{"formula": "HZO (HfZrO₄)", "sg": "Pc, monoclinic", "case": "carbon-lanthanum pair (C_O–La_Hf), polar orthorhombic phase, Hf and Zr in alternate (001) planes, charge 0, spin 1/2, on the O site with 2 Hf and 2 Zr at a mean 2.19 Å, about C1 symmetry, nucleus: O with 2 Hf at 2.13 to 2.24 Å and 2 Zr at 2.17 to 2.41 Å, 2.55 Å from the atom with the most spin", "xc": "PBEsol on HSE06 geometries", "remark": "this charge is never the stable one", "isotropic hyperfine parameter a for ¹⁷O [MHz]": -13.6, "¹⁷O dipolar hyperfine coupling T (A∥ = a_iso + 2T) [MHz]": -7.39, "eQV_zz/h at the ¹⁷O nucleus [MHz]": -0.94, "net spin within the atom's Voronoi cell [electrons]": 0.049}
{"formula": "non-crystalline In-Zn oxide of metal composition In:Zn = 1:1", "case": "O atom (bonded to 2 In and 2 Zn; 3.43 Å from the defect) at interstitial H (charge -1; as H on metal; nearest metals Zn at 1.7 Å, Zn at 1.7 Å, Zn at 2.1 Å, In at 3.4 Å and Zn at 3.5 Å)", "xc": "DFT (r2SCAN)", "remark": "such values missed their lab check; a learned potential made the glass; usually not the lowest form at this charge; includes a lasting rearrangement of the glass", "¹⁷O C_Q [MHz]": -2.56, "EFG asymmetry parameter η": 0.47}
{"formula": "elementary step SiI₃N(CH₃)₂* → SiI₂N(CH₃)₂* + I* on the Si-terminated (210) surface of HfSi (cell with b < c < a)", "xc": "r²SCAN+rVV10//rev-vdW-DF2", "remark": "not checked against measurements; an adsorbate has partly split", "ΔE of reaction with adsorbates at infinite separation [eV]": -1.15}
{"formula": "amorphous phase of In-Ga-Zn-O with 1:3:6 cation stoichiometry", "case": "O atom (bonded to 1 Ga and 3 Zn; 3.46 Å from the defect) at an O vacancy holding one H (charge +1; as H on metal; the missing O was bonded to 2 Ga and 2 Zn; nearest metals Zn at 1.8 Å, Ga at 1.9 Å, Ga at 2.4 Å, Zn at 2.4 Å and Ga at 3.5 Å)", "xc": "DFT (r2SCAN)", "remark": "not checked against measurements; a learned potential made the glass; without the cell's charged background, about 0.2 eV higher per unit of positive charge; with the core hole its sign may differ", "O 1s binding energy shift without final-state effects, relative to the O average in the defect-free film [eV]": -0.17, "O 1s binding energy shift without final-state effects, relative to the same atom in the absence of the defect [eV]": -0.28}
{"formula": "cubic indium oxide", "case": "zinc atom occupying an indium lattice site (Zn_In), In site, CN = 6 (O), d_avg = 2.19 Å, M = 2 μB (q = +1), 1 μB (q = 0)", "xc": "HISS", "remark": "the same atoms are lower as another defect; the carrier changes its orbital on the way; the host also self-traps holes; such barriers missed their lab check, and real ones can be far lower", "Marcus barrier for hole capture in charge state 0 [eV]": 0.01}
{"formula": "titanium diboride (TiB₂)", "sg": "P6/mmm, hexagonal", "case": "Sn solute, chemical-potential range limited by precipitation of the pure elements or by vacancies forming spontaneously, without other compounds as competing phases", "xc": "PBEsol on r²SCAN geometries", "remark": "not checked against measurements; may not be converged with the cell's size; this route is in doubt", "activation energy for interstitial diffusion at equilibrium under Ti-rich conditions, referenced to the most stable site [eV]": 10.20, "activation energy for interstitial diffusion at equilibrium under B-rich conditions, referenced to the most stable site [eV]": 12.99}
{"formula": "equiatomic iron-cobalt (CoFe)", "sg": "Pm3̄m, cubic", "case": "pure shear stress on the (110) plane in the [001] direction", "xc": "DFT-PBEsol", "remark": "past the first instability in PBEsol", "smallest cobalt–iron separation at maximum stress between atoms that were neighbours at zero strain [angstrom]": 2.3, "d_max(Co–Fe) at peak stress over pairs that are neighbors at zero strain [angstrom]": 2.80, "smallest cobalt–cobalt separation at maximum stress between atoms that were neighbours at zero strain [angstrom]": 2.65, "length of the longest original Co–Co bond at the stress maximum [angstrom]": 2.97, "smallest iron–iron separation at maximum stress between atoms that were neighbours at zero strain [angstrom]": 2.65, "length of the longest original Fe–Fe bond at the stress maximum [angstrom]": 2.97}
{"formula": "hafnium disilicide (HfSi₂)", "sg": "Cmcm, orthorhombic", "case": "C49-type, c < a < b, shear on the (010) plane in the [100] direction, all other stresses relaxed", "xc": "DFT (r2SCAN)", "length of the most stretched Hf–Si bond at 0% shear strain [angstrom]": 2.952, "length of the most stretched Hf–Si bond at 1.4% shear strain [angstrom]": 2.978, "length of the most stretched Hf–Si bond at 3.5% shear strain [angstrom]": 3.018, "length of the most stretched Hf–Si bond at 7% shear strain [angstrom]": 3.094, "length of the most stretched Hf–Si bond at 10.5% shear strain [angstrom]": 3.185, "length of the most stretched Hf–Si bond at 14% shear strain [angstrom]": 3.291}
{"formula": "hydroxylated monoclinic HfO2(-111), with 2.3 terminal OH and 2.3 bridging OH per nm²", "case": "band of the Hf-O stretch of OH bonded to two Hf (mixed with the bend of OH bonded to two Hf; the higher in wavenumber of 2 such; one mode per cell) at the reacting site before the step O-HfCl3* + H2O → O-HfCl2(OH)* + HCl (earlier: HfCl4 binds at O-H and loses Cl as HCl), 1.3 nm² cell", "xc": "rev-vdW-DF2", "remark": "not checked against measurements; less sure, as it couples to atoms that were held", "per-cell infrared absorption intensity for light polarized normal to the surface [km/mol]": 0.2}
{"formula": "Si-N bond cleavage in Si(NH₂)₂(OH)-N(SiH₃)₂ (silicon nitride cluster model) by HO₂⁻ in water, O-O bond of HO₂⁻ retained", "case": "explicit solvation by 3 further H2O, 1 mol dm⁻³ etchant, by an associative mechanism", "xc": "r²SCAN-D4/SMD//B3LYP-D4", "remark": "this method missed its lab check; in ωB97M-V/SMD it lies below a neighboring minimum, so is no barrier from that side", "G_rel of the 2nd TS (H transfer, 25 °C, reference: reactants at infinite separation) [kJ mol⁻¹]": 31.7}
{"formula": "Si0.5Ge0.5(100)-(2×1), with one H on each dimer atom", "case": "etch step (*Ge)2(*SiH)Ge• + IF5(g) → (*Ge)2(*SiH)GeF + IF4(g) (the dangling bond taking F from IF5), 1.22 nm² cell", "xc": "r²SCAN+rVV10", "remark": "not checked against measurements; one random arrangement of the alloy; other bonds change too", "energy of reaction for infinitely separated reactants and products [eV]": -0.74, "reaction energy ΔE_r (free reactants to adsorbed products, desorption excluded) [eV]": -2.38, "desorption energy E_des of the volatile product [eV]": 1.64}
{"formula": "bare Cu(111)", "case": "ordered monolayer of the phosphonic acid C4H11O3P (R-PO(OH)2 → RPO3* + H2, R = butyl), 5.21 molecules per nm², 2 per cell", "xc": "rev-vdW-DF2", "remark": "this kind of calculation missed its lab check; such tilts were far too large; the molecules pull a cation off the surface, and may etch it", "mean polar angle of the tail axes w.r.t. the surface normal [degrees]": 28.5}
{"formula": "non-crystalline Ga-Zn oxide of metal composition Ga:Zn = 2:1", "case": "O atom (bonded to 2 Ga and 1 Zn at 1.86 to 1.97 Å), pristine structure from quench run 3", "xc": "r²SCAN with semicore states", "remark": "such values missed their lab check; a learned potential made the glass", "¹⁷O C_Q [MHz]": -4.75}
{"formula": "wurtzite AlN", "sg": "P63mc", "case": "Hf on Al's site, charge -1, spin 1, about Cs symmetry", "xc": "r²SCAN on HSE06 geometries", "remark": "the ground state is unsure", "integrated spin density summed over all Al sites [electrons]": 0.68, "integrated spin density summed over all Hf sites [electrons]": 0.68, "integrated spin density summed over all N sites [electrons]": 0.64}
{"formula": "product complex of the gas-phase silylation Ta((CH3)3CN)(N(CH3)2)3 + SiHCl3 → Ta((CH3)3CN)(N(CH3)2)2(SiCl3) + HN(CH3)2", "case": "total electron spin 0", "xc": "r²SCAN-D4//ωB97X-D3(BJ)", "remark": "not checked against measurements", "ΔH(298 K) relative to separated reactants [kJ mol⁻¹]": -35.8}
{"formula": "zincblende aluminum antimonide", "case": "platinum atom occupying an aluminum lattice site (Pt_Al)", "xc": "hybrid DFT (HSE06)", "remark": "spin-orbit coupling matters here, and is left out; less sure for a partly filled d or f shell", "trap level E_t − E_v (0/+) [eV]": 0.27, "trap depth E_c − E_t (0/+) [eV]": 1.49, "trap level E_t − E_v (-/0) [eV]": 0.67, "trap depth E_c − E_t (-/0) [eV]": 1.09, "trap level E_t − E_v (2-/-) [eV]": 1.23, "trap depth E_c − E_t (2-/-) [eV]": 0.53}